Simulation summary

Task: estimate the vdW-DF3-opt1 result for tetragonal Ga4 Hf1 V2 in No. 139 (remark: doubtful: it includes the strain energy of another functional's geometry).
Answer: formation energy per atom -0.37 eV per atom

Task: estimate the AM05 result for monoclinic Pb2 S2 Se2 Sn1 Zn1 in No. 11 (remark: doubtful: it includes the strain energy of another functional's geometry).
Answer: formation energy per atom -0.48 eV per atom

Q: What does PET-OMat-S (machine-learned potential) give for monoclinic Al2 Co4 Ge1 Si3 in No. 8?
A: The formation energy per atom is -0.46 eV per atom.

Task: estimate the PET-MAD-S 1.6 (machine-learned potential) result for cubic Nb1 Ru1 Ta1 W1 in No. 216.
Answer: formation energy per atom -0.22 eV per atom

Q: What does HSE06 hybrid DFT give for monoclinic Cd1 O3 Zn2 in No. 9?
A: The formation energy per atom is -1.34 eV per atom.

Q: What does r2SCAN+rVV10 give for Co2P2O7 in C2/m (remark: doubtful: it includes the strain energy of another functional's geometry)?
A: The formation energy per atom is -2.02 eV per atom.

Q: What does PET-OMAD-S (machine-learned potential) give for monoclinic Pb3 Se2 Sn3 Te4 in No. 12?
A: The formation energy per atom is -0.37 eV per atom.

Task: estimate the r2SCAN+SOC result for tetragonal La1 Pt2 Zn2 in No. 139 (remark: doubtful: it includes the strain energy of another functional's geometry).
Answer: formation energy per atom -0.87 eV per atom

Q: What does DFT-LDA give for rhombohedral Bi2 Li4 Sr1 in No. 166 (remark: doubtful: it includes the strain energy of another functional's geometry)?
A: The formation energy per atom is -0.74 eV per atom.

Task: estimate the MACE-MPA-0 (machine-learned potential) result for tetragonal dicobalt boride in No. 140.
Answer: formation energy per atom -0.26 eV per atom

Q: What does HSE06 hybrid DFT give for orthorhombic Co1 P1 Te1 in No. 31 (remark: doubtful: it includes the strain energy of another functional's geometry)?
A: The formation energy per atom is -0.27 eV per atom.

Q: What does BEEF-vdW give for tetragonal Al4 Au1 Sc5 in No. 123 (remark: doubtful: it includes the strain energy of another functional's geometry)?
A: The formation energy per atom is -0.50 eV per atom.

Q: What does DFT-LDA give for triclinic Ge1 Si6 Sn5 in No. 1 (remark: doubtful: it includes the strain energy of another functional's geometry)?
A: The formation energy per atom is 0.19 eV per atom.

Task: estimate the mBEEF result for orthorhombic Cr2 V3 W3 in No. 69 (remark: doubtful: it includes the strain energy of another functional's geometry).
Answer: formation energy per atom 0.02 eV per atom

Task: estimate the r2SCAN meta-GGA result for La2PtAs2 in P63/mmc.
Answer: formation energy per atom -1.62 eV per atom

Q: What does r2SCAN meta-GGA give for monoclinic Al2 Ni3 Pd6 Pt5 in No. 5?
A: The formation energy per atom is -0.34 eV per atom.

Task: estimate the MACE-MPA-0 (machine-learned potential) result for rhombohedral Au3 Cu1 Li1 Zr1 in No. 160.
Answer: formation energy per atom -0.23 eV per atom

Q: What does DFT-LDA give for tetragonal Bi1 Ca4 I1 Te2 in No. 139 (remark: doubtful: it includes the strain energy of another functional's geometry)?
A: The formation energy per atom is -1.56 eV per atom.

Q: What does N12 give for orthorhombic Co1 Ir2 Pt3 in No. 65?
A: The formation energy per atom is 0.07 eV per atom.

Q: What does rVV10 give for a two-dimensional crystal of monoclinic Mo2 S1 Te3 in No. 12 (1L)?
A: The formation energy per atom is -0.25 eV per atom.

Q: What does DFT (PBEsol) give for hexagonal Bi1 P1 Sc2 in No. 194?
A: The formation energy per atom is -1.15 eV per atom.

Q: What does DFT (PBEsol) give for tetragonal Ge1 O4 Si1 in No. 113?
A: The formation energy per atom is -2.27 eV per atom.

Q: What does r2SCAN meta-GGA give for hexagonal Pt5 Yb1 in No. 191 (remark: doubtful: two programs disagree under PBEsol)?
A: The formation energy per atom is -0.70 eV per atom.

Q: What does SevenNet-l3i5 (machine-learned potential) give for orthorhombic Hf1 Nb1 O8 Ti2 in No. 65?
A: The formation energy per atom is -2.98 eV per atom.

Task: estimate the DFT (PBEsol) result for orthorhombic La2 S3 Se1 in No. 44.
Answer: formation energy per atom -1.84 eV per atom

Task: estimate the r2SCAN+D3(BJ) result for triclinic Hf1 S2 Se1 Sn1 Te1 in No. 1.
Answer: formation energy per atom -0.94 eV per atom

Task: estimate the DFT-LDA result for tetragonal Pd1 Si3 Sr1 in No. 107 (remark: doubtful: it includes the strain energy of another functional's geometry).
Answer: formation energy per atom -0.62 eV per atom

Task: estimate the r2SCAN meta-GGA result for Li2PbGeS2Se2 in P2.
Answer: formation energy per atom -0.91 eV per atom

Task: estimate the r2SCAN meta-GGA result for orthorhombic Sn1 Ti2 in No. 62.
Answer: formation energy per atom -0.38 eV per atom

Task: estimate the r2SCAN+SOC result for tetragonal Al2 Ga1 P2 Sb1 in No. 119.
Answer: formation energy per atom -0.44 eV per atom

Q: What does SevenNet-0 (machine-learned potential) give for cubic Sn1 Ta1 in No. 198?
A: The formation energy per atom is 0.07 eV per atom.

Q: What does PET-OMat-S (machine-learned potential) give for tetragonal Ge1 Ni1 Zr1 in No. 129?
A: The formation energy per atom is -0.74 eV per atom.